Within BEEF-vdW, the hexagonal MnCuGa (11-20) surface (P-6m2) (10.2 Å film) is found to have a density of states N(E) averaged over approximately EF ± 0.2 eV of 0.637 states/eV per atom, a spin polarization around the Fermi energy of -39.45 % and a largest on-site spin moment of 3.407 μ_B. A 2D form of monoclinic RhMnSe4 (P2/m) (1 layer) was studied in rev-vdW-DF2, where its density of states N(E) averaged over approximately EF ± 0.2 eV equals 0.522 states/eV per atom, its spin polarization around the Fermi energy equals -10.79 % and its largest on-site spin moment equals 2.854 μ_B. Within MS-B86bl, a (10-10)-oriented slab of MnNi5 (about 7 Å thick ({11-20} on the underlying hexagonal axes)) is found to have a density of states N(E) averaged over approximately EF ± 0.2 eV of 0.831 states/eV per atom, a spin polarization around the Fermi energy of -51.31 % and a largest on-site spin moment of 3.466 μ_B. the orthorhombic HfMoO4 (100) surface (Cmmm) (13.4 Å film) was studied in r2SCAN+rVV10, where its density of states N(E) averaged over approximately EF ± 0.2 eV equals 0.301 states/eV per atom, its spin polarization around the Fermi energy equals 100 % and its largest on-site spin moment equals 1.343 μ_B. the trigonal YSc2S3 (10-10) surface (P-3m1) (9.6 Å film) was studied in LDA, where its density of states N(E) averaged over approximately EF ± 0.2 eV equals 0.661 states/eV per atom. tetragonal Sr2Pd (I4/mcm) was studied in r2SCAN+SOC, where its density of states N(E) averaged over approximately EF ± 0.2 eV equals 0.482 states/eV per atom. Within r2SCAN, the rhombohedral CaPtAl2 (11-20) surface (R3m) (10.8 Å film) (remark: doubtful) is found to have a density of states N(E) averaged over approximately EF ± 0.2 eV of 0.400 states/eV per atom. the tetragonal WNi3 (100) surface (I4/mmm) (3.5 Å film) was studied in optB86b-vdW, where its density of states N(E) averaged over approximately EF ± 0.2 eV equals 1.341 states/eV per atom. trigonal La3In2Ga (P-3m1) was studied in LDA, where its density of states N(E) averaged over approximately EF ± 0.2 eV equals 0.641 states/eV per atom. Within PBEsol, tetragonal BaCo2B2 (I4/mmm) is found to have a density of states N(E) averaged over approximately EF ± 0.2 eV of 0.380 states/eV per atom, a shear modulus (VRH average) of 60.54 GPa, an isotropic Young's modulus in the Voigt–Reuss–Hill (VRH) scheme of 152.7 GPa, a C11 of 246.2 GPa, a C12 of 71.81 GPa and a C13 of 50.03 GPa. the orthorhombic ScAlGe (010) surface (Cmcm) (19.6 Å film) was studied in PBEsol, where its density of states N(E) averaged over approximately EF ± 0.2 eV equals 0.345 states/eV per atom. Within PBEsol, the trigonal Ru3Co2 (10-10) surface (P-3m1) (9.1 Å film) is found to have a density of states N(E) averaged over approximately EF ± 0.2 eV of 1.291 states/eV per atom, a spin polarization around the Fermi energy of -3.09 % and a largest on-site spin moment of 1.686 μ_B.